First-principles data

1. Ba3(BO3)P in P6_3/mmc, P vacancy (V_P): r2SCAN with HSE06 band edges (remark: further charges may be stable) 300 K emission peak width (FWHM) for capture of a CBM electron by the +2 charge state 0.39 eV
2. Rb3Mn2Cl7 in I4/mmm, (101) facet, terminated by a half layer of Cl, with MnCl, Cl and Rb beneath, from the bulk band edges: r2SCAN+U+rVV10 VBM depth below vacuum 6.63 eV
3. LaCuOS in P4/nmm, neutral O vacancy (V_O), in the oxygen-rich limit: r2SCAN energy of formation 6.51 eV
4. C6H16Ag2Cl4N2 in P2_1/c, (10-2) facet, terminated by 2 H (out of 3 H), with C, H (out of 3 H) and Cl beneath: r2SCAN+rVV10 position of filled surface states above the valence band edge 0.18 eV, directionally averaged tensile surface stress -0.1 N/m
5. SiO2 in C2/c, (11-2) surface, ending in O over O: r2SCAN surface relaxation Δz of the outer O atoms (relative to the slab center, outward positive) -0.63 angstrom
6. (Lu0.65In0.35)2Si2O7 in C2/m, substitutionally disordered alloy: HSE06 calculated Eg 5.53 eV
7. Li3PO4 in Pnma, (100) surface, ending in Li2O2 over PO: r2SCAN surface relaxation Δz of the outer O atoms (relative to the slab center, outward positive) -0.04 angstrom, surface relaxation Δz of the outer Li atoms (relative to the slab center, outward positive) -0.17 angstrom
8. Ba2LaTaO6 in C2/m, (111) facet, O-terminated, with O and O beneath: r2SCAN surface relaxation Δz of the outer O atoms (relative to the slab center, outward positive) -0.45 angstrom
9. SrMg3Si3 in Cmcm, (110) facet, Sr-terminated, with Mg beneath: r2SCAN work function Φ 3.06 eV
10. Al4C2.625Si0.375 in R-3m, random alloy: HSE06 (remark: The cell didn't keep the structure that is given, since its atoms lie 0.31 Å (rms) from their sites, so its values are those of a distorted form) calculated Eg 1.40 eV
11. anatase (TiO2), interstitial Pt (Pt_i), defect formation energy minimized over growth conditions: r2SCAN with HSE06 band edges (remark: further charges may be stable) defect formation energy at the valence band maximum (q = +5) -6.45 eV, defect formation energy at the valence band maximum (q = +4) -6.01 eV, defect formation energy at the valence band maximum (q = +3) -3.61 eV, defect formation energy at the valence band maximum (q = +2) -2.39 eV
12. LaPdSbO6 in P312, W substituting for Sb (W_Sb): r2SCAN with HSE06 band edges number of unpaired electrons in the +1 charge state 0.00, number of unpaired electrons in the 0 charge state 1, number of unpaired electrons in the -1 charge state 0.00